We ran MACE-MPA-0 (machine-learned potential) on PbZn₄Se₅ (I4/mmm) (at 1.5 GPa) and found that its V/N is 21.3 Å^3/atom. We ran PBEsol on CdZnS₂ (P3m1) (+1% biaxial strain in the (0001) plane) and found that its lowest zone-center optical phonon frequency (negative if imaginary) is 54.12 cm-1, its mean clamped-ion dielectric constant is 6.173 and its long-wavelength index of refraction (isotropic average) is 2.485. We ran PET-OMat-S (machine-learned potential) on In₃AlP₃As (P3m1) (+1.5% uniaxial strain along [0001]) and found that its strain energy per atom is 2.003 meV/atom and its uniaxial normal stress (compression negative) is 1.651 GPa. We ran PBE on carborundum (SiC) (P3m1) (+2% uniaxial strain along [0001]) and found that its theoretical bandgap is 1.87 eV. Experimentally, unstrained SiC (2H, P63mc) has a band gap of 3.2 eV.